| Formula | Space group | Case | Method | Remark | Result |
|---|---|---|---|---|---|
| cadmium diarsenide (CdAs$_2$) | #98 | +2% biaxial strain in the (001) plane, other dimensions held | DFT (PBEsol) | - | energy relative to the unstrained cell 4.721 meV/atom; mean in-plane stress, positive in tension 1.638 GPa |
| GeSnS$_3$Se | #156 | -3% biaxial strain in the (0001) plane | DFT-LDA | - | energy relative to the unstrained cell 20.18 meV/atom; mean in-plane stress, positive in tension -5.301 GPa |
| Co$_4$NiSi$_{10}$ | #166 | +0.8% biaxial strain in the (10-10) plane | GFN1-xTB (tight binding) | - | energy relative to the unstrained cell 1.015 meV/atom; mean in-plane stress, positive in tension 1.410 GPa |
| hexagonal zinc monosulfide | - | +2.4% uniaxial strain along [11-20] | PW91 | - | energy relative to the unstrained cell 2.883 meV/atom; uniaxial stress, positive in tension 2.068 GPa |
| t-zirconium(IV) oxide | - | -4.5% biaxial strain in the (100) plane | PET-MAD-S 1.6 (machine-learned potential) | - | energy relative to the unstrained cell 48.61 meV/atom; mean in-plane stress, positive in tension -16.65 GPa |
| NaMgNdHg | #216 | +1% uniaxial strain along [001] | SevenNet-l3i5 (machine-learned potential) | not the ground state | energy relative to the unstrained cell 0.001 meV/atom; uniaxial stress, positive in tension 0.000 GPa |
| Mg$_4$TiSnO$_8$ | #216 | +3% shear strain between [110] and [001] | rigid-ion Morse (force field) | - | energy relative to the unstrained cell 2.804 meV/atom; shear stress 2.667 GPa |
| CdZn$_2$Te$_3$ | #119 | +3% shear strain between [001] and [110] | PET-MAD-S 1.6 (machine-learned potential) | - | energy relative to the unstrained cell 2.147 meV/atom; shear stress 0.743 GPa |
| Hf$_2$PtS$_5$Se | - | 2D form, +1% uniaxial strain in its plane, at right angles to a shortest lattice vector | DFT (PBE) | - | energy relative to the unstrained cell 0.519 meV/atom; uniaxial stress, positive in tension 0.511 N/m |
| MoSSe | P-6m2 | +2.25% shear strain between [11-20] and [1-100] | SevenNet-0+D3(BJ) (machine-learned potential) | - | energy relative to the unstrained cell 1.141 meV/atom; shear stress 0.875 GPa |
| Sr$_2$InSbN$_4$ | #12 | -0.75% biaxial strain in the (001) plane | PET-OMat-S (machine-learned potential) | - | energy relative to the unstrained cell 1.117 meV/atom; mean in-plane stress, positive in tension -1.646 GPa |
| AgNiAsCl | R3m | -0.75% biaxial strain in the (0001) plane | PET-MAD-S 1.6 (machine-learned potential) | - | energy relative to the unstrained cell 0.661 meV/atom; mean in-plane stress, positive in tension -0.797 GPa |
| Co4GeSi3 | R3 | +1% biaxial strain in the (10-10) plane | GFN1-xTB (tight binding) | - | energy relative to the unstrained cell 1.995 meV/atom; mean in-plane stress, positive in tension 2.747 GPa |
| PtPdNi$_2$Ge$_4$ | #6 | -1% biaxial strain in the (001) plane | SevenNet-l3i5 (machine-learned potential) | - | energy relative to the unstrained cell 1.228 meV/atom; mean in-plane stress, positive in tension -1.310 GPa |
| Si$_5$Ge$_3$ | #215 | -2.25% uniaxial strain along [110], other dimensions held | SevenNet-0 (machine-learned potential) | - | energy relative to the unstrained cell 4.568 meV/atom; uniaxial stress, positive in tension -3.118 GPa |
| Zn$_2$SeTe | #156 | +2% biaxial strain in the (10-10) plane, other dimensions held | DFT (PBE) | - | energy relative to the unstrained cell 6.718 meV/atom; mean in-plane stress, positive in tension 2.105 GPa |
| TaWN$_2$ | #187 | -1.5% biaxial strain in the (10-10) plane | PET-MAD-S 1.6 (machine-learned potential) | - | energy relative to the unstrained cell 8.888 meV/atom; mean in-plane stress, positive in tension -9.222 GPa |
| InAlPAs | R3m | -1.5% biaxial strain in the (0001) plane | GFN1-xTB (tight binding) | - | energy relative to the unstrained cell 3.498 meV/atom; mean in-plane stress, positive in tension -1.620 GPa |
| GeSe | - | sheet, +1.5% uniaxial strain along a shortest lattice vector | DFT-LDA | - | energy relative to the unstrained cell 1.219 meV/atom; uniaxial stress, positive in tension 0.686 N/m |
| NbRu | #123 | +0.5% uniaxial strain along [110] | SevenNet-0 (machine-learned potential) | - | energy relative to the unstrained cell 0.052 meV/atom; uniaxial stress, positive in tension 0.198 GPa |
| WMo$_3$Se$_8$ | #187 | +0.5% uniaxial strain along [1-100] | rev-vdW-DF2 | - | energy relative to the unstrained cell 0.274 meV/atom; uniaxial stress, positive in tension 0.804 GPa |
| Fe$_6$Co$_6$PtNi | #99 | +3% uniaxial strain along [100] | MACE-MPA-0 (machine-learned potential) | - | energy relative to the unstrained cell 3.748 meV/atom; uniaxial stress, positive in tension 3.132 GPa |
| tetragonal barium metatitanate | #99 | +1.5% biaxial strain in the (100) plane | PET-MAD-S 1.6 (machine-learned potential) | - | energy relative to the unstrained cell 3.742 meV/atom; mean in-plane stress, positive in tension 2.933 GPa |
| Ga$_4$N$_3$As | #25 | +2.25% shear strain between [010] and [100] | GFN1-xTB (tight binding) | - | energy relative to the unstrained cell 0.732 meV/atom; shear stress 0.686 GPa |
| Mo$_6$SnS$_8$ Chevrel phase | - | +1.6% uniaxial strain along [0001] | DFT (PBEsol) | - | energy relative to the unstrained cell 2.411 meV/atom; uniaxial stress, positive in tension 2.726 GPa |
| Co$_2$RuO$_4$ | #74 | +1% uniaxial strain along [010] | CHGNet 0.3.0 (machine-learned potential) | - | energy relative to the unstrained cell 0.308 meV/atom; uniaxial stress, positive in tension 0.932 GPa |
| Sr$_2$ZrSnO$_6$ | #83 | +2% biaxial strain in the (001) plane, other dimensions held | rigid-ion Morse (force field) | - | energy relative to the unstrained cell 11.29 meV/atom; mean in-plane stress, positive in tension 6.247 GPa |
| MgZn5O6 | Cm | +2.4% biaxial strain in the (001) plane, other dimensions held | DFT (PBE) | doubtful | energy relative to the unstrained cell 11.99 meV/atom |
| WMoS$_2$Se$_2$ | #187 | +1% uniaxial strain along [1-100] | PET-OMat-S+D3(BJ) (machine-learned potential) | - | energy relative to the unstrained cell 1.079 meV/atom; uniaxial stress, positive in tension 1.841 GPa |
| B1 hafnium(III) nitride | - | -1.5% biaxial strain in the (001) plane | r2SCAN meta-GGA | doubtful | energy relative to the unstrained cell 12.29 meV/atom |
| zinc-blende CdS | F-43m | +3% biaxial strain in the (001) plane | r²SCAN+D4 | - | energy relative to the unstrained cell 5.789 meV/atom; mean in-plane stress, positive in tension 1.198 GPa |
| In5GaP6 | P-4m2 | -1% uniaxial strain along [001] | PET-OMat-S+D3(BJ) (machine-learned potential) | - | energy relative to the unstrained cell 0.464 meV/atom; uniaxial stress, positive in tension -0.584 GPa |